First-principles data

At the rev-vdW-DF2 level, the reaction CH2CHCHCH2O* → CH2CHCHCHO* + H* on Ru(0001) (remark: this method missed its lab check) shows a forward activation barrier from the adsorbed reactant of 0.48 eV. According to rev-vdW-DF2, the reaction MoO(PhEt)* → Mo(PhEt)* + O* on Mo(111) (PhEt: ethylbenzene) (remark: this method missed its lab check) has a forward activation barrier from the adsorbed reactant of 0.81 eV. According to RPBE//rev-vdW-DF2, decomposition of adsorbed Rh(CH₂CHCH₂)₂(CH₂CHCH) to adsorbed Rh(CH₂CHCH₂)₂ and adsorbed CH₂CHCH on the Rh(111) surface (remark: the saddle has no imaginary mode on a rigid slab) has a forward activation barrier from the adsorbed reactant of 0.14 eV.